Calculated properties

| compound | case | functional | remark | result |
|---|---|---|---|---|
| amorphous gallium-zinc oxide (1:2 Ga:Zn) | Zn atom (bonded to 4 O; to 5 O without the defect; 3.81 Å from the defect) at an O vacancy holding two H (charge 0; as two H on metals; the missing O was bonded to 4 Zn; nearest metals Zn at 1.6 Å, Zn at 1.8 Å, Zn at 2.3 Å, Zn at 2.6 Å and Zn at 3.4 Å) | HSE06 on r2SCAN geometries | such values missed their lab check; a learned potential made the glass | quadrupole coupling C_Q of ⁶⁷Zn 9.7 MHz |
| amorphous indium-zinc oxide (1:3 In:Zn) | Zn atom (bonded to 4 O; 3.13 Å from the defect) at an O vacancy holding one H (charge +1; as H on metal; the missing O was bonded to 2 In and 2 Zn; nearest metals Zn at 1.9 Å, Zn at 2.2 Å, In at 2.4 Å, In at 2.4 Å and Zn at 3.1 Å) | HSE06 on r2SCAN geometries | such values missed their lab check; a learned potential made the glass | quadrupole coupling C_Q of ⁶⁷Zn -20.2 MHz |
| amorphous Ga-Zn oxide (Ga:Zn = 1:1) | Zn atom (bonded to 4 O; 2.43 Å from the defect) at an O vacancy holding one H (charge +1; as H on metal; the missing O was bonded to 1 Ga and 3 Zn; nearest metals Zn at 1.9 Å, Zn at 1.9 Å, Ga at 2.0 Å, Zn at 2.4 Å and Zn at 3.7 Å) | HSE06 on r2SCAN geometries | such values missed their lab check; a learned potential made the glass | quadrupole coupling C_Q of ⁶⁷Zn 43.1 MHz |
| amorphous gallium-zinc oxide (1:5 Ga:Zn) | Zn atom (bonded to 4 O; 3.47 Å from the defect) at interstitial H (charge +1; as a hydroxyl; nearest metals Ga at 2.5 Å, Zn at 2.6 Å, Zn at 2.9 Å, Zn at 2.9 Å and Zn at 3.0 Å) | r2SCAN | such values missed their lab check; a learned potential made the glass | quadrupole coupling C_Q of ⁶⁷Zn 21.8 MHz; field-gradient asymmetry η 0.68 |
| amorphous phase of In-Ga-Zn-O with 2:1:3 cation stoichiometry | Zn atom (bonded to 6 O at 1.91 to 2.27 Å), defect-free, quenched sample 3 | r2SCAN with semicore states | such values missed their lab check; a learned potential made the glass | quadrupole coupling C_Q of ⁶⁷Zn -25.3 MHz |
| amorphous indium-zinc oxide (1:2 In:Zn) | Zn atom (bonded to 5 O; to 4 O without the defect; 2.34 Å from the defect) at interstitial H (charge +1; as a hydroxyl; nearest metals Zn at 2.3 Å, Zn at 2.5 Å, In at 2.7 Å, In at 2.7 Å and In at 2.7 Å) | LAK on r2SCAN geometries | such values missed their lab check; a learned potential made the glass | quadrupole coupling C_Q of ⁶⁷Zn -24.0 MHz |
| amorphous indium-zinc oxide (2:1 In:Zn) | Zn atom (bonded to 4 O; 2.64 Å from the defect) at an O vacancy holding two H (charge 0; as two H on metals; the missing O was bonded to 1 In and 2 Zn; nearest metals Zn at 2.0 Å, In at 2.1 Å, Zn at 2.3 Å, In at 3.4 Å and In at 3.4 Å) | r2SCAN | such values missed their lab check; a learned potential made the glass | quadrupole coupling C_Q of ⁶⁷Zn 31.3 MHz; field-gradient asymmetry η 0.74 |
| amorphous In-Zn oxide (In:Zn = 1:1) | Zn atom (bonded to 4 O at 1.97 to 2.02 Å), defect-free, quenched sample 6 | LAK on r2SCAN geometries | such values missed their lab check; a learned potential made the glass | quadrupole coupling C_Q of ⁶⁷Zn -8.7 MHz |